Simulation summary

Task: estimate the HSE result for Fe2VCl8 [C2/m].
Answer: sizes of the largest moments within atomic spheres (Fe) 3.85 μB, sizes of the largest moments within atomic spheres (V) 2.30 μB and sizes of the largest moments within atomic spheres (Cl) 0.19 μB

Task: estimate the r²SCAN result for Ba$_2$(O$_2$)F$_6$ [P$\bar{1}$, No. 2].
Answer: net magnetic moment 0.00 μB per atom

Q: What does r²SCAN give for Y$_2$Ti$_2$Ge$_2$N [I4/mmm, No. 139]?
A: The calculated band gap is 0.00 eV.

Q: What does r²SCAN give for HfCuGa [P$\bar{6}$m2, No. 187]?
A: The resistivity times mean free path along worst axis is 54.8 ×10⁻¹⁶ Ω m².

Q: What does r²SCAN give for Ni$_3$CuGe [Cmcm, No. 63]?
A: The absorption of a small sphere in water (400 to 700 nm) is 20 μm²/μm³ and the absorption of a small sphere in water (700 to 1350 nm) is 5.6 μm²/μm³.

Q: What does r2SCAN+U give for Ba2V3F10 [C2/m]?
A: The bulk over shear modulus is 2.56, the longitudinal sound speed is 4.74 km/s, the transverse sound speed is 2.40 km/s, the mean sound speed is 2.69 km/s, the Debye temperature is 331 K and the minimum lattice thermal conductivity is 0.91 W/(m K).

Q: What does HSE give for Ba2CuMoO6 [C2/m]?
A: The calculated band gap is 3.27 eV.

Q: What does r2SCAN+rVV10 give for La$_2$CuTe$_4$ [P2$_1$/m, No. 11]?
A: The calculated band gap with spin-orbit coupling is 0.00 eV.

Q: What does r2SCAN+U give for K$_3$ThU$_2$O$_9$ [P3m1, No. 156]?
A: The other spins edge below the valence band top is 0.96 eV and the other spins edge above the conduction band bottom is 0.03 eV.

Q: What does r²SCAN give for MgPd$_2$Al$_2$ [P$\bar{3}$m1, No. 164]?
A: The interband ε2 (0.5 eV) is 22, the interband ε2 (0.75 eV) is 17, the interband ε2 (1 eV) is 22, the interband ε2 (1.25 eV) is 15, the interband ε2 (1.5 eV) is 8.8 and the interband ε2 (2 eV) is 7.8.

Q: What does r2SCAN+rVV10 give for Mg$_2$ZnBi$_2$ [P3m1, No. 156]?
A: The states at Fermi level with spin-orbit coupling is 0.17 per eV per atom.

Q: What does r²SCAN give for MnRh3 [Cmmm]?
A: The mean Bader charge (Mn) is 0.84 e and the mean Bader charge (Rh) is -0.28 e.

Experimentally, SrRuO3 (Pnma) has a band gap of 0 eV (a metal, no gap).
Q: What does HSE give for SrRuO$_3$ [P2$_1$/m, No. 11]?
A: The calculated band gap is 2.46 eV.

Task: estimate the r2SCAN+rVV10 shifted to the HSE06 gap result for NaLiPaBr6 [P-31c].
Answer: refractive index at long wavelengths 1.78, electronic permittivity 3.16, refractive index at 589 nm 1.81, birefringence at long wavelengths 0.016, birefringence at 589 nm 0.018 and Abbe number 37

Task: estimate the r²SCAN result for Y4PtCu3 [Pmm2].
Answer: electrons per atom (filled shells, Y 4d) 2.1, band centre from the Fermi level (filled shells, Y 4d) -2.10 eV, electrons per atom (filled shells, Pt 5d) 9.0, band centre from the Fermi level (filled shells, Pt 5d) -3.70 eV, electrons per atom (filled shells, Cu 3d) 9.7 and band centre from the Fermi level (filled shells, Cu 3d) -3.34 eV

Task: estimate the r²SCAN result for KAg(NO$_3$)$_4$ [P2$_1$/c, No. 14].
Answer: formation energy -0.46 eV per atom